First-principles data

1. BaCu3H5 [I4/mcm]: DFT (r2SCAN) Bader charge of H -0.46 e